First-principles data

Sn2Ge2SeS2Te [Pm], Pm order with 44% unlike pairs by MACE-MPA-0 (machine-learned potential) → energy relative to the Pm order with 67% unlike pairs 7.054 meV/atom